Simulation summary

[r2SCAN+rVV10] OH-terminated α-cristobalite SiO2(101), 4.9 single SiOH/nm², reaction Hf-O-H* + AlMe3 → Hf-O-AlMe2* + CH4 (next cycle's ligand exchange; following O-H* + HfCl4 → O-HfCl3* + HCl and then O-HfCl3* + H2O → O-HfCl2(OH)* + HCl and then O-HfCl2(OH)* + H2O → O-HfCl(OH)2* + HCl and then O-HfCl(OH)2* + H2O → O-Hf(OH)3* + HCl; the grafted Hf is bonded to one O and one OH of the surface), 1.63 nm² simulation cell (remark: this method missed its lab check on barriers): activation barrier (from the adsorbed state) = 0.69 eV, transition-state energy (relative to the separated reactants) = -0.93 eV, reverse barrier (from the adsorbed products) = 1.44 eV, overall barrier (largest rise from any state to a later one, desorption included) = 0.69 eV